Compound & Space group & Functional & Remark & m$_{h}$* (harmonic average over directions) [m_0] \\
\hline
rhombohedral AuAgBr$_{6}$ & R-3 & r2SCAN & doubtful: the gap is so narrow that the bands may be inverted & 1.119 \\